1. gas-phase reaction Al(CH3CH(CH2)CH3)2(dmap) → AlH(CH3CH(CH2)CH3)(dmap) + CH3C(CH2)CH3, dmap: 1-dimethylamino-2-propoxide: r2SCAN+rVV10//PBE0-D3(BJ) (remark: the same calculation in ωB97M-V missed its lab check on main-group barriers) single-step activation enthalpy at 298 K 154.5 kJ mol⁻¹
2. cristobalite-like GeSe2 in No. 122, C at the Se position (C_Se): DD-RSH-CAM (0/−1) acceptor level above the valence band 0.82 eV, (0/−1) acceptor level below the conduction band 2.07 eV, (−1/−2) double acceptor level above the valence band 1.88 eV, (−1/−2) double acceptor level below the conduction band 1.00 eV
3. melt-quenched amorphous InGaZnO4 (quench rate 270 K/ps), O atom (neighbours Ga at 1.85 Å (which has 4 O), Ga at 1.95 Å (5 O), Zn at 2.10 Å (4 O), In at 2.24 Å (5 O); 2.92 Å from the defect) at an O vacancy (charge +2; the missing O was bonded to 2 In and 1 Ga; nearest metals In at 2.6 Å, In at 2.6 Å, Zn at 2.8 Å, In at 2.9 Å and Ga at 3.1 Å): r2SCAN ΔSCF (remark: not checked against measurements; a learned potential made the glass; without the cell's charged background, about 0.2 eV higher per unit of positive charge) O 1s BE shift vs. mean O BE of the defect-free film 1.40 eV
4. aqueous half-reaction [Sn(C6H4O2)(OH)2(H2O)2] + 2 e⁻ ⇌ [Sn(C6H4O2)(OH)2]²⁻ + 2 H2O, ligand, in any protonation state: catecholate: DLPNO-CCSD(T)/CBS//B3LYP-D4 plus ωB97M-V/SMD solvation with no outer waters and a literature proton hydration energy (remark: the same calculation in ωB97M-V/SMD missed its lab check; the method's mean absolute error on like measurements is 0.29 V) standard electrode potential vs SHE -0.54 V
5. gas-phase reaction Al(C2H5)2Br → AlH(C2H5)Br + C2H4: RPBE//PBE0-D3(BJ) (remark: the same calculation in ωB97M-V missed its lab check on main-group barriers) single-step activation enthalpy at 298 K 124.2 kJ mol⁻¹
6. hydroxylated m-HfO2(-111) with 2.3 terminal OH, 2.3 bridging OH and 2.3 H2O per nm², surface Hf atom (bonded to 6 O, and to O of the adsorbate; 1.9 Å below the adsorbate-free surface's top heavy atom) beside reacted acetic acid (split into C2H3O2 (on Hf) and H (on O)), adsorbed at an areal density of 0.76/nm²: r2SCAN+rVV10 (remark: other products may be lower) min. Hf-O bond distance 1.99 angstrom, distance from Hf to its farthest bonded O neighbor 2.33 angstrom, Hf–O bond length to the adsorbate 2.14 angstrom
7. Ge (Fd-3m) doped with 0.463 at.% substitutional B (2.0×10²⁰ cm⁻³), neutral dopants in a periodic supercell, undoped r2SCAN lattice parameters, without SOC, CBM taken at L: r²SCAN (remark: not checked against measurements) Ec(Γ) − E_CBM in the undoped host -0.062 eV, change from undoped to doped in the band-edge-referenced energy of the conduction valley at k = 0 -0.002 eV, energy of the conduction-band valley 0.81 of the way from the zone centre to X in the undoped crystal, measured from the conduction-band edge 0.346 eV, doping-induced change in the Δ-valley energy (k = 0.81 ΓX) relative to the conduction band edge 0.003 eV
8. amorphous HfO2/amorphous In3GaZn2O8 heterostructure, added Ag atom (bonded to 3 O at 2.18 to 2.35 Å and 1 Zn at 2.59 Å; 0.5 Å into the amorphous In3GaZn2O8 from the interface) at interstitial Ag (charge +1; 0.5 Å into the amorphous In3GaZn2O8 from the interface) in a stack: PBEsol ΔSCF on HSE06 geometries (remark: atoms' shifts narrowly missed their lab check; one small model of the interface; includes a wider rearrangement of the stack; atoms move off their sites) Ag 3d core-electron binding energy shift (ΔCEBE) from gas-phase AgCl (vacuum-level reference) to the solid (amorphous In3GaZn2O8 VBM reference) -9.28 eV
9. zircon-type ZrSiO4, Au at the Si position (Au_Si): HSE06 q_max (stable charge states) 1 e, lowest thermodynamically stable charge state -3 e
10. the gas-phase reaction W(CO)5(PMe3) → W(CO)5 + PMe3: a collision-limit estimate on ωB97M(2)//PBE0-D3(BJ) (remark: not checked against measurements) common logarithm of an upper bound on the high-pressure-limit rate constant in s⁻¹ at 200 °C -7.3, common logarithm of an upper bound on the high-pressure-limit rate constant in s⁻¹ at 300 °C -2.8, common logarithm of an upper bound on the high-pressure-limit rate constant in s⁻¹ at 400 °C 0.3
11. zincblende GaAs in No. 216, N–H defect pair (N_As–H_i), lowest-energy configuration for each charge state: HSE06 trace of the relaxation volume tensor for q = +1, EF at the VBM -9.0 Å^3, relaxation volume (charge state +1, electron reservoir at the CBM) 9.9 Å^3, biaxial strain coefficient of the formation energy ((001) plane, tensile strain positive) in charge state +1, Fermi energy at the valence-band maximum 46 meV/%, minimum ∂E_form/∂ε over orientations, uniaxial tension along [110] with lateral relaxation, charge state +1, Fermi level at Ev -16 meV/%, formation energy change per unit tensile strain under [110] uniaxial stress, highest value over orientations, q = +1, EF at the valence band maximum 62 meV/%
12. isolated Mg⁰–Pt⁰ atom pair, lowest-lying state found, measured from the free-atom dissociation limit: scalar-relativistic MP2 (remark: not checked against measurements; lacks spin-orbit coupling, which matters here; less sure, as one determinant describes the pair poorly) interaction energy at a separation of 1.4 Å 17.55 eV, interaction energy at a separation of 2.2 Å -2.084 eV
13. bare W(110), C atom (in C5MoO5; bonded to O and Mo, and to 3 W of the surface; C-O 1.31 Å, C-Mo 2.17 Å, C-surface W 2.20 to 2.32 Å) of the adsorbed product of the step Mo(CO)6 → Mo(CO)5* + CO*, coverage 0.88 per nm²: PBEsol ΔSCF on r2SCAN+rVV10 geometries (remark: its lab check passed, but had no case like this; the product may have lower forms) C 1s core-level binding energy relative to EF (calibrated against one experimental peak) 284.85 eV
14. perovskite polymorph of SrTiO3, monoclinic Cc film, (111) orientation, biaxial strain of +1%: r2SCAN+rVV10 (remark: not checked against measurements) O-projected weight of the valence band edge 0.98, Ti contribution to the conduction band minimum 0.91, O contribution to the conduction band minimum 0.05
15. ZrCl3(C2H4) + Cl⁺ + 2e⁻ channel in the electron ionization of gas-phase ZrCl4(C2H4): ωB97M-V//ωB97X-D3(BJ) (remark: not checked against measurements) 0 K thermochemical threshold energy 17.02 eV
16. gas-phase reaction BH2OCH(CH2N(CH3)2)(CH3) → CH3CHCHN(CH3)CH3 + BH2OH: RPBE//PBE0-D3(BJ) (remark: not checked against measurements) 298 K enthalpy of reaction 20.6 kJ mol⁻¹